| compound | case | theory | remark | C_Q (e²qQ/h) of ¹¹⁵In [MHz] |
|---|---|---|---|---|
| melt-quenched amorphous InGaZnO4 (quench rate 3 K/ps) | In atom (bonded to 6 O; to 5 O without the defect; 3.66 Å from the defect) at interstitial H (charge -1; as a hydroxyl; nearest metals Zn at 2.5 Å, Zn at 2.6 Å, Ga at 2.7 Å, Zn at 2.8 Å and Ga at 3.2 Å) | HSE06 on r2SCAN geometries | such values missed their lab check, which had only other elements; a learned potential made the glass; metals trap two of the electrons, and in HSE06 such forms are almost never as stable as charge +1; includes a lasting rearrangement of the glass | 246 |